Simulation summary

BEEF-vdW run on FeGeOSe in No. 29, two-dimensional crystal, layer count 2 (remark: not the ground state; doubtful: the cells may differ in a second way, such as a distortion that only some of them made, so their differences needn't come from the stated change) finished: electron affinity (EA) = 4.57 eV
r2SCAN+SOC run on Zn₈Hf₃Sc in No. 156, neutral hafnium vacancy defect (next to 4 Hf and 12 Zn), 36-atom host supercell finished: density of states within about 0.4 eV of the Fermi energy = 0.746 states/eV per atom